First-principles data

When OsTaZr (P4/nmm) is calculated with DFT-r2SCAN, the atomic volume is 17.9 Å³/atom.
We ran DFT-r2SCAN on Al3Hf4 (11-21) (P6/mmm) and found that its surface formation energy is 2.09 J/m2.
We ran DFT-r2SCAN on V2Hf3Ge3 (0001) (P6_3/mcm) and found that its NH3 adsorption energy ΔE_ads in the molecular state from r2SCAN is -1.03 eV.
When A15 AuTa3 (2 2 1) is calculated with DFT-r2SCAN, the surface formation energy is 2.52 J/m2.
We ran r2SCAN+rVV10 on a neutral V_{In} center in chalcopyrite lithium indium telluride (I-42d) (In-rich limit) and found that its energy of formation is 3.42 eV.
When D019 Ir3W (0001) is calculated with DFT-r2SCAN, the ΔE_ads(H2O) at the r²SCAN level is -0.96 eV, the ΔE_ads(NH3) at the r²SCAN level is -1.47 eV and the r²SCAN relative adsorption energy ΔΔE_ads(H2O − NH3) is 0.517 eV.
We ran DFT-r2SCAN on tetragonal BaTiO3 (P4mm) and found that its calculated density is 5.97 g/cm³, its formation energy ΔEcp relative to the most competing phases is -38 meV atom⁻¹ and its atomization energy per atom is 6.44 eV per atom. As measured, it has a density of 6.01 g/cm³ (ceramic, sintered, made by direct writing, near full density).
When ordered Mg1.5Hg0.5Ag (P-3m1) is calculated with r2SCAN+rVV10, the Wulff-shape surface energy Σγ_hkl A_hkl/ΣA_hkl is 1.014 J/m2, the flatness of the minimum-surface-energy crystal shape is 1.02, the equilibrium crystal shape (ECS) elongation is 1, the sphericity of the Wulff shape is 0.94 and the 5 nm particle formation energy is -0.065 eV per atom.